Calculated properties

Compound & Space group & Case & Theory & Remark & Result \\
\hline
hafnium germanide (Hf$_{5}$Ge$_{3}$) & #193 & substitutional lead impurity at the hafnium site (8-fold site), 1 in every 20 substituted & MS1 & - & density of states within about 0.4 eV of the Fermi level 0.512 states/eV per atom \\
PdAu$_{3}$Cu$_{4}$Sn$_{4}$ intermetallic & #107 & - & OFR2 & doubtful & density of states within about 0.4 eV of the Fermi level 0.338 states/eV per atom \\
Ti$_{3}$FeIr$_{2}$ intermetallic & #123 & - & r2SCAN+rVV10 & - & volume 14.1 Å³ per atom \\
calcium scandium antimonide (CaScSb) & #139 & neutral antimony-on-calcium antisite, cell size N$_{atoms}$ = 30 & vdW-DF3-opt2 & - & density of states within about 0.4 eV of the Fermi level 0.887 states/eV per atom \\